According to r2SCAN+rVV10, C22H26CdCl2N6O12 in P-1, No. 2 has an electron effective mass of 19.00 m₀. At the r2SCAN level, K3NaP2O7 in C222_1, No. 20 shows an electron effective mass of 0.53 m₀.